## SrSnH6 (R-3m)
r²SCAN results
D_calc: 3.78 g/cm3
ΔE vs. competing phases: 194 meV/atom
cohesive energy: 2.44 eV/atom

## Rb₂TiMo₃O₁₂ (R32)
r²SCAN results
D_calc: 4.28 g/cm3
ΔE vs. competing phases: 10 meV/atom
cohesive energy: 5.56 eV/atom

## Bi₂Te₃ (P3̄m1)
r2SCAN+rVV10 results
lowest zone-centre optical mode frequency: 39 1/cm
highest zone-centre phonon wavenumber with the longitudinal-optical (LO) correction: 147 1/cm
average polar-mode frequency ⟨ω⟩: 71 1/cm

## CuScSe₂ (C2/m)
r²SCAN results
D_calc: 5.33 g/cm3
ΔE vs. competing phases: -2 meV/atom
cohesive energy: 4.54 eV/atom
lab value: CuScSe2 (trigonal, P-3): density = 5.39 g/cm³ (X-ray)